beta-Ga2O3 (C2/m, no. 12), pair made of substitutional Ti on the Ga site and substitutional Zn on the Ga site by HSE06 => binding energy (positive if they attract) (Ti_Ga(+1) + Zn_Ga(+1) → Ti_Ga–Zn_Ga(+2)) -0.12 eV, binding energy (positive if they attract) (Ti_Ga(+1) + Zn_Ga(0) → Ti_Ga–Zn_Ga(+1)) 0.24 eV, binding energy (positive if they attract) (Ti_Ga(+1) + Zn_Ga(-1) → Ti_Ga–Zn_Ga(0)) 0.62 eV, binding energy (positive if they attract) (Ti_Ga(0) + Zn_Ga(-1) → Ti_Ga–Zn_Ga(-1)) 0.06 eV
CrNiP (Pnma), dilute Si solute by r²SCAN (remark: it replaces P) => heat of solution at saturation 0.03 eV, change of volume 0.0 Å³ per solute atom, solute moment -0.1 μB
Sr2ZnP2 (Cmc21, no. 36), P-on-Zn antisite by r²SCAN+rVV10 with HSE06 band edges (remark: further charges may be stable) => transition level above valence band (+2/+1) 0.14 eV, transition level below conduction band (+2/+1) 1.40 eV, transition level above valence band (+1/0) 0.58 eV, transition level below conduction band (+1/0) 0.96 eV, transition level above valence band (0/-1) 0.62 eV, transition level below conduction band (0/-1) 0.93 eV
Sr3AlSb3 (Cmce), Si on Al's site by r²SCAN+rVV10 with HSE06 band edges => zero phonon line (hole capture at charge 0) 0.83 eV, relaxation energy (hole capture at charge 0) 0.18 eV, mean phonon energy (hole capture at charge 0) 17 meV, lower bound on the Huang Rhys factor (hole capture at charge 0) 10.4, classical barrier to nonradiative capture (hole capture at charge 0) 0.58 eV, emission peak if radiative (hole capture at charge 0) 0.65 eV